We ran HSE06 hybrid DFT on Ba₂SrScTi₂O₉ [P3̄m1] and found that its formation energy is -3.10 eV/atom.
When W2Si [P-31m] (+2% biaxial strain in the (0001) plane) is calculated with r2SCAN meta-GGA, the volume is 18.0 Å³/atom.